r2SCAN+U, of the electrons alone, at long wavelengths predicts that brannerite-type MgV2O6 (C2/m) has an optical birefringence of 0.375 and a real part of the refractive index of 2.165.